{"formula": "TaNb2W5", "sg": "I4/mmm", "case": "scandium replacing tantalum, 1 out of 4", "xc": "r²SCAN", "density of states N(E) averaged over approximately EF ± 0.4 eV [states/eV per atom]": 0.610}